{"formula": "YHfZr2N", "sg": "P4/mmm", "xc": "DFT-PBEsol", "elastic constant C33 [GPa]": 203.8, "elastic constant C44 [GPa]": 75.60, "Drude plasma energy (mean over directions) [eV]": 4.210, "Drude plasma energy (in the basal plane) [eV]": 4.370, "Drude plasma energy (along c) [eV]": 3.870, "resistivity times mean free path, ρλ (mean over directions) [10⁻¹⁶ Ω m²]": 10.49}
{"formula": "Zr2NiAs4", "sg": "P-4m2", "xc": "DFT-PBEsol", "elastic constant C33 [GPa]": 182.7, "elastic constant C44 [GPa]": 74.99, "Poisson's ratio (Hill average)": 0.286, "longitudinal speed of sound in a polycrystal [km/s]": 5.504, "transverse speed of sound in a polycrystal [km/s]": 3.015, "elastic Debye temperature [K]": 385.7}